Crystal & Method & Remark & Work function Φ of the detached electrode [eV] & Work per unit area to separate the interface without relaxation [J/m^2] \\
\hline
a-Al$_{2}$O$_{3}$ with a crystalline Tc overlayer & r2SCAN & a learned potential made the glass & 4.715 & 1.910 \\